Simulation summary

H migration by the interstitial mechanism in Os in P63/mmc (at the highest saddle for diffusion along [001], H next to 3 Os) was studied in r2SCAN, where its lower local-mode energy ħω_⊥ of hydrogen transverse to the path (frozen host) equals 238 meV and its ħω of H (stiffer of two modes perpendicular to the path, fixed host) equals 238 meV.

Diffusion of interstitial hydrogen in trinickel silicide in Pm3̄m, cubic (H surrounded by 2 Ni and 1 Si at the rate-determining saddle point for three-dimensional diffusion) was studied in r2SCAN, where its lower local-mode energy ħω_⊥ of hydrogen transverse to the path (frozen host) equals 153 meV and its ħω of H (stiffer of two modes perpendicular to the path, fixed host) equals 216 meV.

Within r2SCAN, the V_W–H complex in ditungsten carbide in P3̄1m, trigonal (H coordination: 3 W + 1 C) is found to have a ħω_min of the three H normal modes (frozen host) of 77 meV, a H LVM energy (middle of 3 modes, fixed host) of 99 meV and a ħω_max of the three H modes (fixed host) of 206 meV.

Within r2SCAN, Hᵢ in Al1 Sc1 in Pm3̄m, cubic (most favorable position, H surrounded by 2 Al and 4 Sc atoms) is found to have a ħω_min of the three H normal modes (frozen host) of 84 meV, a H LVM energy (middle of 3 modes, fixed host) of 84 meV and a ħω_max of the three H modes (fixed host) of 116 meV.

Diffusion of interstitial hydrogen in ditantalum nitride in P3̄1m, trigonal (H surrounded by 4 Ta and 3 N at the rate-determining saddle point for three-dimensional diffusion) was studied in r2SCAN, where its lower local-mode energy ħω_⊥ of hydrogen transverse to the path (frozen host) equals 205 meV and its ħω of H (stiffer of two modes perpendicular to the path, fixed host) equals 251 meV.

Within r2SCAN, H trapped at a vacancy of V in VN in P-6m2 (H next to 1 N) is found to have a ħω_min of the three H normal modes (frozen host) of 82 meV, a H LVM energy (middle of 3 modes, fixed host) of 128 meV and a ħω_max of the three H modes (fixed host) of 363 meV.

Hᵢ in Al1 C1 Ta2 in P6₃/mmc, hexagonal (another low-energy site, H coordinated by 3 Ta, 3 Al and 1 C, 2.09 Å from the nearest ideal Ta lattice site) was studied in r2SCAN, where its ħω_min of the three H normal modes (frozen host) equals 96 meV, its H LVM energy (middle of 3 modes, fixed host) equals 96 meV and its ħω_max of the three H modes (fixed host) equals 138 meV.

Within r2SCAN, interstitial H in Nb2N in P-31m (most stable site, H next to 6 Nb and 2 N) is found to have a ħω_min of the three H normal modes (frozen host) of 74 meV, a H LVM energy (middle of 3 modes, fixed host) of 74 meV and a ħω_max of the three H modes (fixed host) of 143 meV.

Hᵢ in hafnium nitride in Fm3̄m, cubic (most favorable position, H surrounded by 4 Hf and 4 N atoms) was studied in r2SCAN, where its ħω_min of the three H normal modes (frozen host) equals 184 meV, its H LVM energy (middle of 3 modes, fixed host) equals 184 meV and its ħω_max of the three H modes (fixed host) equals 184 meV.

Within r2SCAN, the V_C–H complex in tantalum hemicarbide in P3̄m1, trigonal (H coordinated by 6 Ta) is found to have a ħω_min of the three H normal modes (frozen host) of 73 meV, a H LVM energy (middle of 3 modes, fixed host) of 82 meV and a ħω_max of the three H modes (fixed host) of 82 meV.

H migration by the interstitial mechanism in Nb in Im-3m (at the highest saddle for diffusion in three dimensions, H next to 5 Nb) was studied in r2SCAN, where its lower local-mode energy ħω_⊥ of hydrogen transverse to the path (frozen host) equals 156 meV and its ħω of H (stiffer of two modes perpendicular to the path, fixed host) equals 226 meV.

Hᵢ in vanadium disilicide in P6₂22, hexagonal (most favorable position, H surrounded by 2 V and 2 Si atoms) was studied in r2SCAN, where its ħω_min of the three H normal modes (frozen host) equals 123 meV, its H LVM energy (middle of 3 modes, fixed host) equals 137 meV and its ħω_max of the three H modes (fixed host) equals 187 meV.